First-principles data

alpha-Al2O3 (R-3c), Zr on Al's site, charge 0, spin 1/2, about C1 symmetry, nucleus: Zr with 6 O at 1.99 to 2.19 Å, part of the defect and with the most spin
functional: HSE06 hybrid DFT
remark: hardly checked against measurements for such a metal; much of the isotropic part may be the PAW potential's error; the isotropic part is numerically unsure by about 3 MHz; the orbital term is left out, and may be large; the isotropic part lacks core polarization
smallest-magnitude principal value of the ⁹¹Zr hyperfine tensor: 98.6 MHz
A(⁹¹Zr) principal value (middle in magnitude): 115 MHz
⁹¹Zr hyperfine interaction tensor eigenvalue of greatest magnitude: 190 MHz

ordered Hf0.5Zr0.5O2 (Pc), La-on-Hf substitution (LaHf), polar orthorhombic phase, Hf and Zr in alternate (001) planes, charge 0, spin 1/2, about C1 symmetry, nucleus: Zr with 7 O at 2.05 to 2.23 Å, 3.18 Å from the atom with the most spin
functional: HSE06 hybrid DFT
remark: a lower, rearranged state exists; the defect's images may have set the spin's place; the isotropic part is numerically unsure by about 3 MHz; the isotropic part lacks core polarization
smallest-magnitude principal value of the ⁹¹Zr hyperfine tensor: 4.49 MHz
A(⁹¹Zr) principal value (middle in magnitude): 5.19 MHz
⁹¹Zr hyperfine interaction tensor eigenvalue of greatest magnitude: 5.78 MHz

monoclinic HfO2 (P21/c), Zr on Hf's site, charge -1, spin 1/2, about C1 symmetry, nucleus: Zr with 7 O at 2.11 to 2.30 Å, part of the defect and with the most spin
functional: HSE06 hybrid DFT
remark: hardly checked against measurements for such a metal; much of the isotropic part may be the PAW potential's error; the isotropic part is numerically unsure by about 3 MHz; the orbital term is left out, and may be large; the isotropic part lacks core polarization
smallest-magnitude principal value of the ⁹¹Zr hyperfine tensor: 51.6 MHz
A(⁹¹Zr) principal value (middle in magnitude): 80.6 MHz
⁹¹Zr hyperfine interaction tensor eigenvalue of greatest magnitude: 104 MHz

ZrSiO4 (I41/amd), vacancy of Si, charge -3, spin 1/2, about Cs symmetry, nucleus: Zr with 8 O at 1.98 to 2.41 Å, 2.15 Å from the atom with the most spin
functional: HSE06 hybrid DFT
remark: this charge is never the stable one; the isotropic part is numerically unsure by about 3 MHz; the isotropic part lacks core polarization
smallest-magnitude principal value of the ⁹¹Zr hyperfine tensor: -1.47 MHz
A(⁹¹Zr) principal value (middle in magnitude): -2.13 MHz
⁹¹Zr hyperfine interaction tensor eigenvalue of greatest magnitude: -7.61 MHz

monoclinic zirconia, As-on-O substitution (AsO), charge 0, spin 1/2, on the O site with 3 Zr at a mean 2.09 Å, about C1 symmetry, nucleus: Zr with 6 O at 2.07 to 2.29 Å and 1 As at 2.53 Å, 2.53 Å from the atom with the most spin
functional: HSE06 hybrid DFT
remark: this charge is never the stable one; the isotropic part is numerically unsure by about 3 MHz; the isotropic part lacks core polarization
smallest-magnitude principal value of the ⁹¹Zr hyperfine tensor: -42.7 MHz
A(⁹¹Zr) principal value (middle in magnitude): -45.2 MHz
⁹¹Zr hyperfine interaction tensor eigenvalue of greatest magnitude: -69.8 MHz